First-principles data

At the r2SCAN level, TiTaSb [I4/mmm] shows a bulk elastic modulus of 120 GPa.
At the r2SCAN+U level, CeVSbO6 [P-31c] shows a bulk elastic modulus of 168 GPa.
According to r2SCAN, cubic Co$_6$Nb$_3$Si$_2$ [Im$\bar{3}$m] has a bulk elastic modulus of 204 GPa.
At the r2SCAN level, Cu2MgSiSe3S [Cm] shows a bulk elastic modulus of 70 GPa.
According to r2SCAN, monoclinic ordered CaHf$_{0.5}$Ti$_{0.5}$P$_2$ [P2/m] has a bulk elastic modulus of 88 GPa.
According to r2SCAN, tetragonal AgMg$_2$Sc [I4/mmm] has a bulk elastic modulus of 59 GPa.
According to r2SCAN, Y4Al2S [C2/m] has a bulk elastic modulus of 66 GPa.
According to r2SCAN, tetragonal NdNaO$_2$ [I4$_1$/amd] has a bulk elastic modulus of 93 GPa.
According to r2SCAN, monoclinic RhCoLa$_4$ [C2/m] has a bulk elastic modulus of 25 GPa.
According to r2SCAN, orthorhombic PtIr$_2$V [Ama2] has a bulk elastic modulus of 324 GPa.
According to r2SCAN, monoclinic GaCuPt [C2/m] has a bulk elastic modulus of 163 GPa.
According to r2SCAN, tetragonal ZnSrBa [P4/mmm] has a bulk elastic modulus of 17 GPa.
At the r2SCAN level, Rh4IrZn [Pmmm] shows a bulk elastic modulus of 263 GPa.
At the r2SCAN level, hexagonal PbPdYb [P$\bar{6}$2m] shows a bulk elastic modulus of 75 GPa.
According to r2SCAN, tetragonal Ga$_{16}$Co$_3$Gd$_4$ [P4/mmm] has a bulk elastic modulus of 95 GPa.
According to r2SCAN+rVV10, BiIn2GaS6 [P21/m] has a bulk elastic modulus of 42 GPa.